Simulation summary

1. ScSbO4 [Cmmm], +1.6% uniaxial strain along [010]: DFT-r2SCAN strain energy per atom 2.463 meV per atom, σ_uniaxial (tensile > 0) 4.424 GPa
2. In7Sn2 [P-31m], (11-20) biaxial strain, ε = +0.8%: HSE12s strain energy per atom 0.707 meV per atom, average in-plane stress (tensile positive) 0.567 GPa
3. MgZn2N2 [P-3m1], (0001) biaxial strain, ε = -1%: PET-OMat-S+D3(BJ) (machine-learned potential) strain energy per atom 2.004 meV per atom, average in-plane stress (tensile positive) -3.015 GPa
4. hexagonal GaP, (11-20) biaxial strain, ε = +1.5%: PET-MAD-S 1.6 (machine-learned potential) strain energy per atom 4.950 meV per atom, average in-plane stress (tensile positive) 2.558 GPa
5. CsAuMgTe2 [Cmme], (010) biaxial strain, ε = +3%: DFT-PBEsol strain energy per atom 4.713 meV per atom, average in-plane stress (tensile positive) 0.703 GPa
6. Mg2SnS3O [Cm], +3.6% shear strain between [001] and [010]: DFT-PBEsol strain energy per atom 1.412 meV per atom, τ_shear 0.591 GPa
7. Cd3Hg2S4Te [Imm2], (100) biaxial strain, ε = -1.5%: PET-MAD-S 1.6 (machine-learned potential) strain energy per atom 2.968 meV per atom, average in-plane stress (tensile positive) -1.159 GPa
8. h-MgO [P63/mmc], (11-20) biaxial strain, ε = +1.5%: rigid-ion Morse (force field) strain energy per atom 2.239 meV per atom, average in-plane stress (tensile positive) 2.134 GPa
9. BaSr2CaO4 [Cmmm], (001) biaxial strain, ε = -0.8%: DFT-PBEsol strain energy per atom 1.228 meV per atom, average in-plane stress (tensile positive) -1.471 GPa
10. Mg2Hg3Se3Te2 [R3m], (0001) biaxial strain, ε = -3%: DFT-HSE06 strain energy per atom 14.37 meV per atom, average in-plane stress (tensile positive) -2.556 GPa
11. Cd2Si2PSbAs2 [C2], +2% uniaxial strain along [010]: PET-MAD-S 1.6 (machine-learned potential) strain energy per atom 1.749 meV per atom, σ_uniaxial (tensile > 0) 1.183 GPa
12. Li2PbGeS3Se [Cm], (010) biaxial strain, ε = -2%: PET-MAD-S 1.6 (machine-learned potential) strain energy per atom 4.189 meV per atom, average in-plane stress (tensile positive) -1.549 GPa